Simulation summary

CoBiS4 in C2/m by r²SCAN → computed band gap 0.00 eV